Task: estimate the r2SCAN with HSE06 band edges result for the Li(i) defect in strontianite (SrCO3) (in the growth that favours it most) (remark: further charges may be stable).
Answer: formation energy E_f of the defect with charge +1 for a Fermi level at the top of the valence band -2.81 eV

Q: What does r2SCAN with HSE06 band edges give for O vacancy in Ba2WO3F4 [Cc] (site 4a at 0.06 0.41 0.18, in the growth that favours it most) (remark: further charges may be stable)?
A: The formation energy E_f of the defect with charge +2 for a Fermi level at the top of the valence band is -6.00 eV, the formation energy E_f of the defect with charge +1 for a Fermi level at the top of the valence band is -2.34 eV and the formation energy E_f of the defect with charge 0 for a Fermi level at the top of the valence band is 2.39 eV.

Q: What does r2SCAN with HSE06 band edges give for the La(Sr) defect in SrMg3SiN4 [I4_1/a] (in the growth that favours it most) (remark: further charges may be stable)?
A: The formation energy E_f of the defect with charge +1 for a Fermi level at the top of the valence band is -2.32 eV and the formation energy E_f of the defect with charge -1 for a Fermi level at the top of the valence band is 4.78 eV.

Q: What does r2SCAN with HSE06 band edges give for the F(O) defect in baghdadite (Ca3ZrSi2O9) (site 4e at 0.34 0.61 0.02, in the growth that favours it most)?
A: The formation energy E_f of the defect with charge +1 for a Fermi level at the top of the valence band is -3.77 eV, the formation energy E_f of the defect with charge 0 for a Fermi level at the top of the valence band is 1.54 eV and the formation energy E_f of the defect with charge -1 for a Fermi level at the top of the valence band is 7.49 eV.

Task: estimate the r2SCAN with HSE06 band edges result for the Br(S) defect in BaPd2S4 [P2_1/m] (site 2e at 0.8 0.25 0.51, in the growth that favours it most).
Answer: formation energy E_f of the defect with charge +1 for a Fermi level at the top of the valence band 0.34 eV, formation energy E_f of the defect with charge 0 for a Fermi level at the top of the valence band 1.21 eV and formation energy E_f of the defect with charge -1 for a Fermi level at the top of the valence band 2.58 eV

Q: What does r2SCAN+rVV10 with HSE06 band edges give for the Fe(Ga) defect in wurtzite GaSb [P6_3mc] (in the growth that favours it most)?
A: The formation energy E_f of the defect with charge +1 for a Fermi level at the top of the valence band is 1.96 eV, the formation energy E_f of the defect with charge 0 for a Fermi level at the top of the valence band is 1.33 eV, the formation energy E_f of the defect with charge -1 for a Fermi level at the top of the valence band is 1.48 eV and the formation energy E_f of the defect with charge -2 for a Fermi level at the top of the valence band is 2.28 eV.

Q: What does r2SCAN+rVV10 with HSE06 band edges give for the V(H) defect in C10H12CdN4O4 [P-1] (site 2i at 0.32 0.55 0.2, in equilibrium with the phases into which the crystal would decompose)?
A: The formation energy E_f of the defect with charge +1 for a Fermi level at the top of the valence band is -0.80 eV, the formation energy E_f of the defect with charge 0 for a Fermi level at the top of the valence band is 1.56 eV and the formation energy E_f of the defect with charge -1 for a Fermi level at the top of the valence band is 4.37 eV.

Q: What does r2SCAN+rVV10 with HSE06 band edges give for La on K's site in KLaS2 [R-3m] (in the growth that favours it most) (remark: further charges may be stable)?
A: The formation energy E_f of the defect with charge +2 for a Fermi level at the top of the valence band is -5.08 eV, the formation energy E_f of the defect with charge +1 for a Fermi level at the top of the valence band is -2.01 eV and the formation energy E_f of the defect with charge 0 for a Fermi level at the top of the valence band is 1.33 eV.